Computed values

* three-N-backbonded Ga dangling bond plus OH near the interface between SiO2 and the polar faces of GaN, 0.7 Å into the GaN from interface 1, the Ga face, (0001), of GaN against SiO2: HSE06 hybrid DFT (remark: one site in one model; its depth differs with its charge) largest atomic Hirshfeld spin population, on O, charge state +1 0.61 μ_B
* pristine GaN(10-10), ordered monolayer of the carboxylic acid C5H10O2 (R-COOH → RCOO* + H*, R = butyl, H* on a surface anion), 3.04 molecules per nm², 1 per cell: r2SCAN+rVV10 on rev-vdW-DF2 geometries (remark: not checked against measurements) reaction energy per molecule relative to the uncoated surface and gas-phase molecules (negative = favorable) -4.02 eV
* bare (-111) surface of monoclinic ZrO2, F atom (bonded to Xe, and to Zr of the surface) of intact adsorbed XeF2, coverage 0.75 per nm²: HSE06 ΔSCF on r2SCAN+rVV10 geometries (remark: not checked against measurements; at best metastable, as a reacted form is lower; less sure, as electrons probably drifted into a level that the hole pulls down) F 1s binding energy shift relative to F bonded to Xe in gas-phase XeF2 -0.76 eV
* Ni atom dissolved interstitially in amorphous ZrSiO4, charge +2, Fermi level at mid-gap, mean over cells' lowest sites: PBEsol on r2SCAN geometries (remark: not checked against measurements; a learned potential made the glass) E_sol vs. bulk Ni 1.33 eV, incorporation energy relative to an isolated Ni atom -4.13 eV
* wurtzite-structure AlN containing 4.17 at.% lithium and 4.17 at.% phosphorus relative to total cations, stress-free, one quasi-random Al44Li2P2N48 cell, uniform polarization reversal through the layered hexagonal structure: r2SCAN+rVV10 mean distance moved by the anions relative to the cations 1.175 angstrom, path-averaged dynamical charge of the anion -2.98 e
* indium vacancy near the Al2O3/In0.5Ga0.5As(110) interface, 2.6 Å into the In0.5Ga0.5As from interface 2, the lower (110) face of In0.5Ga0.5As against Al2O3, at a site bonded to 4 As: HISS (remark: one site in one model; one charge is only metastable; includes a wider rearrangement of the stack; the defect moves or rebonds away from this site; not converged with the cell's size; an unsure charge correction; the same calculation in HSE06 missed its lab check) 0/-1 CTL relative to the In0.5Ga0.5As VBM -1.23 eV
* bare Co(0001) surface, surface Co atom (bonded to 9 Co, and to Cl of the adsorbate; 0.1 Å above the adsorbate-free surface's top heavy atom; one of 2 alike) beside the adsorbed product of the step BCl3 → BCl2* + Cl*, coverage 1.19 per nm²: r2SCAN ΔSCF on r2SCAN+rVV10 geometries (remark: its lab check passed, but had no case like this; the product may have lower forms; about the mean of a spin-split line) Co 2p3/2 chemical shift referenced to the substrate's own Co 2p3/2 line -0.12 eV, initial-state contribution to the Co 2p3/2 core-level shift relative to the substrate peak -0.15 eV, final-state relaxation term in BE(Co 2p3/2) − BE(substrate Co 2p3/2) 0.03 eV
* Cu3Al (space group Pmmn, no. 59), O-vacancy pair (O_i–v_Cu), vacancy on the 4e Cu site, with the a axis shorter than b: r2SCAN meta-GGA relaxation volume in a 192-site supercell 4.2 Å^3, minimum interatomic distance between the defect atom and Al 1.81 angstrom, d(O–vac) 1.62 angstrom, Q_Bader(O), defect atom -1.58 e
* MgO, Ga-N pair (Ga_Mg–N_O), charge -1, spin 1/2, about C4v symmetry, nucleus: O with 5 Mg at 2.02 to 2.11 Å and 1 Ga at 2.22 Å, 2.22 Å from the atom with the most spin, mean of 4 alike: PBEsol on HSE06 geometries (remark: this charge is never the stable one) Fermi contact hyperfine coupling a_iso of ¹⁷O -91.9 MHz, A_dip(¹⁷O) (A∥ = A_iso + 2A_dip) -7.15 MHz, e²qQ/h for ¹⁷O -0.95 MHz, integrated spin magnetization in the atom's Voronoi volume 0.057 electrons
* molybdenum (110) with 0.5 monolayer of adsorbed oxygen in threefold hollow sites, forming a (2×1) superstructure, one impact of a neutral 35 eV Ar atom, incident along the normal, aimed at a point 0.1 Å from the highest atom, which is O, on a line that passes 0.10 Å from O 1.1 Å above the top and 1.65 Å from Mo at the top, slab at 0 K, depths below the host's highest atom, negative above it: r2SCAN molecular dynamics (remark: one trajectory, not a mean) Ek(slab) after 1 fs 0.00 eV, Ek(slab) after 6 fs 0.00 eV, Ek(slab) after 11 fs 0.05 eV, Ek(slab) after 16.1 fs 1.28 eV, Ek(slab) after 23.1 fs 9.44 eV, Ek(slab) after 52.8 fs 21.08 eV
* CoSi (space group P213, no. 198), freestanding 0.76 nm thick membrane with (111) surface orientation, made, 12 atomic layers, unlike faces with the top one Co-terminated and cut 0.71 Å above the next Si layer, with 3 N atoms/nm² adsorbed in an ordered layer on the top face, 300 K, current along [1-21]: RPBE on rescaled r2SCAN geometries (remark: not checked against measurements; functionals differ widely on its moments) ballistic conductance per unit width at E − EF = -0.2 eV 1.57 G₀/nm, ballistic conductance per unit width at E − EF = -0.1 eV 2.06 G₀/nm, ballistic conductance per unit width at E − EF = +0.1 eV 2.68 G₀/nm, ballistic conductance per unit width at E − EF = +0.2 eV 2.14 G₀/nm
* gas-phase dissociative electron attachment e⁻ + YCl2(NEt2) → YCl(NEt2)⁻ (rearranged) + Cl: CCSD(T)//ωB97X-D3(BJ) (remark: not checked against measurements) minimum energy thermochemically required for the reaction at 0 K 4.20 eV